DFT results

- SrPbAlNbO6 in F-43m: r2SCAN meta-GGA (remark: doubtful: the cell and its end members may not have kept one structure) energy of mixing from Sr2AlNbO6 and Pb2AlNbO6 in the Fm-3m structure -0.456 meV/atom